Calculations on In$_4$As$_3$Se [I-42m, #121] with phonons alone in r2SCAN, at 300 K yield a mean free path of electrons at 300 K in r2SCAN, with any correction for spin-orbit coupling of 8.8 nm and a phonon-limited resistivity at 300 K of 35.08 μΩ cm.